{"formula": "type-B NiSi2(111)/Si(111) contact with Pd dopant on the interfacial Ni site", "case": "0.49 x 10^14 cm^-2", "xc": "r2SCAN", "remark": "another sort of site lies lower; an idealized interface; this method failed its lab check", "segregation energy (from the interior of NiSi2) [eV]": -0.31, "shift of the electron barrier (doped less clean) [eV]": -0.01}
{"formula": "NiGe(101)/Ge(111), F interstitial at the interface", "case": "1.79 x 10^14 cm^-2", "xc": "r2SCAN", "remark": "another sort of site lies lower; an idealized interface; this method failed its lab check", "segregation energy (from the interior of Ge) [eV]": -1.64, "segregation energy (from the interior of NiGe) [eV]": -2.78, "partition energy (inside NiGe less inside Ge) [eV]": 1.14}
{"formula": "Pt(001)/GaAs(001) interface with C on the As site", "case": "1.56 x 10^14 cm^-2", "xc": "r2SCAN", "remark": "an idealized interface; this method failed its lab check on Si and Ge", "segregation energy (from the interior of GaAs) [eV]": -0.71, "shift of the electron barrier (doped less clean) [eV]": 0.15}
{"formula": "MoSi2(001)/Si(110), H interstitial at the interface", "case": "1.59 x 10^14 cm^-2", "xc": "r2SCAN", "remark": "the contact is strongly strained; an idealized interface; this method failed its lab check", "segregation energy (from the interior of Si) [eV]": -1.58, "segregation energy (from the interior of MoSi2) [eV]": -0.95, "partition energy (inside MoSi2 less inside Si) [eV]": -0.64}
{"formula": "Te in place of As at the interface of TiN(001) on In0.5Ga0.5As(001)", "case": "1.44×10¹⁴ per cm²", "xc": "r2SCAN", "remark": "the reference site may not be converged; an idealized interface; this method failed its lab check on Si and Ge", "segregation energy (from the interior of In0.5Ga0.5As) [eV]": -1.14}
{"formula": "boron replacing silicon at the interface between WSi2(110) and Si(111)", "case": "0.49 x 10^14 cm^-2", "xc": "r2SCAN", "remark": "the contact is strongly strained; the reference site may not be converged; an idealized interface; this method failed its lab check", "segregation energy (from the interior of Si) [eV]": -1.20, "segregation energy (from the interior of WSi2) [eV]": -1.62}
{"formula": "Mo(110) contact on 4H-SiC(0001) with Si replaced by B at the interface", "case": "1.22 x 10^14 cm^-2", "xc": "r2SCAN", "remark": "the reference site may not be converged; a lone dopant may differ; an idealized interface; this method failed its lab check on Si and Ge", "segregation energy (from the interior of 4H-SiC) [eV]": -1.28}
{"formula": "PtSi(110) contact on Si0.5Ge0.5(111) with Bi at the Ge or Si site of the interface", "case": "0.63 x 10^14 cm^-2", "xc": "r2SCAN", "remark": "the reference site may not be converged; an idealized interface; this method failed its lab check", "segregation energy (from the interior of Si0.5Ge0.5) [eV]": -0.89, "segregation energy (from the interior of PtSi) [eV]": -2.11}